Simulation summary

A bismuth-on-selenium substitution (BiSe) (next to 1 Sn and 2 Ta) in a sheet of TaSnSSe3 (4.17% Bi) was studied in HSE06 (remark: doubtful), where its WF equals 5.3 eV.
Within rev-vdW-DF2, a neutral phosphorus-site vacancy (VP) (next to 3 Hf and 6 Ti) in HfTiP in No. 157 (27-atom cell) is found to have an electronic DOS in a window of about ±0.4 eV centered on the Fermi energy of 0.632 states/eV per atom.
UPdSn in No. 194 was studied in GGA-PBEsol, where its heat of formation equals -0.4 eV per atom.
Within rev-vdW-DF2, a (001)-oriented surface of RhAsP in No. 4 (13.7 Å film) (remark: doubtful: it includes the strain energy of another functional's geometry) is found to have a γ_surf of 1.4 J m⁻².
A nanosheet of Li2TeI6 in No. 148 (2 layers) was studied in rVV10, where its ionisation energy equals 6.4 eV.
Neutral nickel on the titanium site (NiTi) (site 2 of 2) in Ti3Ni4As4 in No. 121 (33-atom cell) was studied in GGA-PBEsol, where its net spin magnetization integrated over the cell equals 2.005 Bohr magnetons and its maximum local spin moment equals 0.739 Bohr magnetons.
An oxygen-on-nitrogen substitution (ON) (next to 3 In and 3 Sc) in ScInN2 in No. 15 (1 in 16) was studied in r²SCAN, where its energy of substitution equals -1.9 eV.
Within GGA-PBEsol, a neutral rhodium-site vacancy (VRh) (site 2 of 3) in W3Rh5 in No. 38 (32-atom cell, W-rich) is found to have an E_f of 2.8 eV.
Within r²SCAN, Nb2Fe3Al in No. 194 is found to have an aggregate shear-wave velocity VS of 3.694 km s⁻¹ and a θD^el of 509.5 K.
CaTi2IrO8 in No. 65 was studied in OFR2, where its electronic DOS in a window of about ±0.4 eV centered on the Fermi energy equals 0.414 states/eV per atom.
A (010)-oriented surface of CdZn3S3Se in No. 8 (5.9 Å film) was studied in LDA (remark: doubtful: it includes the strain energy of another functional's geometry), where its γ_surf equals 0.6 J m⁻².
Within r²SCAN, Y3NbRu4 in No. 123 is found to have an electronic DOS in a window of about ±0.4 eV centered on the Fermi energy of 0.477 states/eV per atom.
Pd8Ni3Pt in P1 was studied in EAM (force field) (remark: doubtful: the cell and its end members may not have kept one structure), where its mixing energy relative to Pd2Ni and Pd2Pt in the C2/m structure equals -2.273 meV per atom.
A (100)-oriented surface of ZrInTe in No. 139 (6.0 Å film) was studied in r²SCAN, where its γ_surf equals 1.0 J m⁻².
Within GGA-PBEsol, a slab cut parallel to the (110) plane of Pt4Pd5Zn4 (about 14 Å thick (on the ordered crystal's own axes)) is found to have a WF of 5.1 eV.
A nanosheet of Hf4SSe6Te in No. 8 (1 layer) was studied in rVV10, where its ionisation energy equals 5.3 eV.
Within r²SCAN, a titanium-on-zirconium substitution (TiZr) in ZrAg2 in No. 139 (1 in 9) is found to have an electronic DOS in a window of about ±0.4 eV centered on the Fermi energy of 0.430 states/eV per atom, a spin polarisation in the vicinity of the Fermi level of -7.05 %, a net spin magnetization integrated over the cell of 1.966 Bohr magnetons and a maximum local spin moment of 1.158 Bohr magnetons.
GdFeSi in No. 129 was studied in GGA-PBEsol, where its electronic DOS in a window of about ±0.4 eV centered on the Fermi energy equals 0.924 states/eV per atom, its spin polarisation in the vicinity of the Fermi level equals -5.13 % and its maximum local spin moment equals 7.061 Bohr magnetons.
A silver-on-potassium substitution (AgK) (10-fold site) in K3PdH5 in No. 127 (1 in 12) was studied in MACE-MPA-0 (machine-learned potential), where its energy of substitution equals 1.1 eV.
Within GGA-PBEsol, the (010) surface of BaPtBi3 in Pmn21 (6.5 Å film) is found to have a calculated E_gap of 0.0 eV.
A neutral carbon-site vacancy (v(C)) (next to 6 Mo) in VMo3Ga2C2 in No. 156 (32-atom cell) was studied in N12, where its electronic DOS in a window of about ±0.4 eV centered on the Fermi energy equals 0.580 states/eV per atom.
A neutral platinum-site vacancy (VPt) in Ca2PtAu in No. 225 (32-atom cell) was studied in GGA-PBEsol, where its electronic DOS in a window of about ±0.4 eV centered on the Fermi energy equals 0.473 states/eV per atom.
Within r²SCAN, a (101)-oriented surface of NbSiSb in No. 129 (9.9 Å film) is found to have a calculated E_gap of 0.0 eV.
Within LDA, Pb substituting for In in InGeI3 in Cmcm (1 in 6) (remark: doubtful) is found to have a net spin magnetization integrated over the cell of 0.004 Bohr magnetons and a maximum local spin moment of 0.001 Bohr magnetons.
Within GGA-PBEsol, a nitrogen-on-oxygen substitution (NO) (2-fold site) in NaBiHf2O6 in No. 146 (1 in 18) is found to have a calculated maximum bandgap in the neighbourhood of the Fermi energy of 2.275 eV and a calculated occupied-unoccupied gap of 0.091 eV.
Within r²SCAN, MgAg2GeTe4 in I-42m is found to have a cell length a of 6.343 Å and a unit-cell parameter c of 12.73 Å.
BaAgSbSe3 in No. 11 was studied in PET-OMat-S+D3(BJ) (machine-learned potential), where its heat of formation equals -0.8 eV per atom.
An arsenic-on-selenium substitution (AsSe) in Pt5S8Se2 in No. 164 (1 in 6) was studied in MVS, where its calculated maximum bandgap in the neighbourhood of the Fermi energy equals 0.212 eV and its calculated occupied-unoccupied gap equals 0.000 eV.
ScPtAu in No. 107 was studied in LDA, where its electronic DOS in a window of about ±0.4 eV centered on the Fermi energy equals 0.478 states/eV per atom.
MnFeCo2 in No. 123 was studied in r²SCAN, where its cell length a equals 4.023 Å and its unit-cell parameter c equals 2.838 Å.
The (110) surface of BaYAgSe3 in Cmcm (12.1 Å film) was studied in r²SCAN, where its electron affinity χ equals 3.0 eV.
Within GGA-PBEsol, Cu substituting for Al in Ta4AlC3 in P63/mmc (16.7% Cu) is found to have an electronic DOS in a window of about ±0.4 eV centered on the Fermi energy of 0.250 states/eV per atom.